First-principles data

Calculations on AgAl2S4 (space group P-42m) (ε_biax = +1% in the (001) plane) with HSE06 yield a N(E) within ~0.2 eV of EF of 0.513 states/eV per atom, a strain energy of 1.322 meV/atom and a mean biaxial stress (tension positive) of 0.829 GPa.